When Ge3Sn3N8 (space group R3) is calculated with PBEsol, the mass density is 6.246 g/cm³, the mean nearest-neighbor separation is 1.902 angstrom, the lattice parameter along the a axis is 10.06 angstrom, the cell parameter along the c axis is 6.244 angstrom and the average nearest-neighbor distance at the 4-coordinate Sn site is 2.019 angstrom.